{"compound": "SnIn2S", "space_group": "I-42d", "method": "DFT-PBEsol", "remark": "without LO-TO splitting", "highest optical phonon frequency at Γ [cm⁻¹]": 227}
{"compound": "InB4As2P3", "space_group": "R3m", "method": "MACE-MPA-0 (machine-learned potential)", "remark": "doubtful: it relaxed to a cell whose proportions differ from the given one's by over 8%; without LO-TO splitting", "highest optical phonon frequency at Γ [cm⁻¹]": 596}
{"compound": "VCr2", "space_group": "I4/mmm", "method": "DFT-PBEsol", "remark": "without LO-TO splitting", "highest optical phonon frequency at Γ [cm⁻¹]": 359}
{"compound": "Al5PAs2Sb2", "space_group": "Imm2", "method": "DFT (r2SCAN)", "remark": "without LO-TO splitting", "highest optical phonon frequency at Γ [cm⁻¹]": 409}
{"compound": "AlAu3", "space_group": "Pm-3m", "method": "hybrid DFT (HSE06)", "remark": "without LO-TO splitting", "highest optical phonon frequency at Γ [cm⁻¹]": 163}
{"compound": "Mo8W", "space_group": "I4/mmm", "system": "+1.2% biaxial strain in the (100) plane", "method": "PET-MAD-S 1.6 (machine-learned potential)", "remark": "without LO-TO splitting", "highest optical phonon frequency at Γ [cm⁻¹]": 233}
{"compound": "Mn4Mg4Si3Ge", "space_group": "I4mm", "system": "+1.5% uniaxial strain along [110], other dimensions held", "method": "DFT-PBEsol", "remark": "not the ground state; without LO-TO splitting", "highest optical phonon frequency at Γ [cm⁻¹]": 370}
{"compound": "Ag2GaInO4", "space_group": "P-3m1", "method": "PET-MAD-S 1.6 (machine-learned potential)", "remark": "without LO-TO splitting", "highest optical phonon frequency at Γ [cm⁻¹]": 657}
{"compound": "Ru2CoAl4", "space_group": "R-3m", "system": "-1% uniaxial strain along [11-20]", "method": "DFT-PBEsol", "remark": "without LO-TO splitting", "highest optical phonon frequency at Γ [cm⁻¹]": 360}
{"compound": "Al3P2As", "space_group": "Imm2", "system": "-1.6% biaxial strain in the (001) plane", "method": "DFT (r2SCAN)", "remark": "without LO-TO splitting", "highest optical phonon frequency at Γ [cm⁻¹]": 447}
{"compound": "Ni2PdPtSi2", "space_group": "P4mm", "method": "hybrid DFT (HSE06)", "remark": "without LO-TO splitting", "highest optical phonon frequency at Γ [cm⁻¹]": 451}
{"compound": "CrB-type NbB", "system": "+3% biaxial strain in the (010) plane", "method": "DFT (r2SCAN)", "remark": "without LO-TO splitting", "highest optical phonon frequency at Γ [cm⁻¹]": 542}
{"compound": "BeMgGe2As4", "space_group": "I-4", "method": "SOGGA11", "remark": "without LO-TO splitting", "highest optical phonon frequency at Γ [cm⁻¹]": 489}
{"compound": "MgCd2SeSTe", "space_group": "Cm", "system": "+3% biaxial strain in the (001) plane", "method": "DFT-PBEsol", "remark": "without LO-TO splitting", "highest optical phonon frequency at Γ [cm⁻¹]": 313}
{"compound": "ordered Cd0.75Zn0.25O", "space_group": "P-43m", "system": "+1% biaxial strain in the (110) plane, other dimensions held", "method": "WC", "remark": "without LO-TO splitting", "highest optical phonon frequency at Γ [cm⁻¹]": 486}
{"compound": "Ru2LaSiAs", "space_group": "I4mm", "system": "at 6 GPa", "method": "DFT (r2SCAN)", "remark": "without LO-TO splitting", "highest optical phonon frequency at Γ [cm⁻¹]": 389}
{"compound": "Ni2W", "space_group": "Immm", "system": "+2% biaxial strain in the (001) plane, other dimensions held", "method": "DFT (r2SCAN)", "remark": "without LO-TO splitting", "highest optical phonon frequency at Γ [cm⁻¹]": 258}
{"compound": "PbSrSSe", "space_group": "R3m", "method": "PET-OMAD-S (machine-learned potential)", "remark": "without LO-TO splitting", "highest optical phonon frequency at Γ [cm⁻¹]": 194}
{"compound": "AuLuO2", "space_group": "R-3m", "method": "N12", "remark": "without LO-TO splitting", "highest optical phonon frequency at Γ [cm⁻¹]": 652}
{"compound": "AlRhPt2", "space_group": "P4/mmm", "method": "hybrid DFT (HSE06)", "remark": "without LO-TO splitting", "highest optical phonon frequency at Γ [cm⁻¹]": 247}
{"compound": "InIrOsTi", "space_group": "F-43m", "method": "DFT-PBEsol", "remark": "without LO-TO splitting", "highest optical phonon frequency at Γ [cm⁻¹]": 217}
{"compound": "Au2Rb5CsBr4", "space_group": "C2/m", "system": "-1.5% biaxial strain in the (001) plane", "method": "r2SCAN+D4", "remark": "without LO-TO splitting", "highest optical phonon frequency at Γ [cm⁻¹]": 95}
{"compound": "NiSc2Mg2", "space_group": "I4/mmm", "system": "+2% biaxial strain in the (001) plane, other dimensions held", "method": "DFT-PBEsol", "remark": "without LO-TO splitting", "highest optical phonon frequency at Γ [cm⁻¹]": 265}
{"compound": "IrLiTe2", "space_group": "P-3m1", "method": "BEEF-vdW", "remark": "doubtful: the differences between the cells may be largely numerical noise or rounding; without LO-TO splitting", "highest optical phonon frequency at Γ [cm⁻¹]": 304}